With DFT-r2SCAN, we obtain for wurtzite GaN doped with Sc (50% of all cation sites), with the dopants restricted to alternating c-planes (no external stress, supercell composition Ga24Sc24N48, one polar domain) (remark: not checked against measurements) a C11 of 267 GPa, a C12 of 120 GPa, a C13 of 119 GPa, a C33 of 209 GPa and a C44 of 58 GPa.
Calculations on Hf0.5Zr0.5O2:Te (Pca2₁, Te on 6.25% of cation sites) (at zero stress, single quasirandom Hf15Zr15Te2O64 supercell without domain walls, tensor axes: 1 long axis, 3 along P (P = 0 in fluorite)) with DFT-HSE06 (remark: not checked against measurements) yield a C11 of 344 GPa, a C22 of 383 GPa, a C33 of 380 GPa, a C23 of 124 GPa, a C13 of 101 GPa and a C12 of 134 GPa.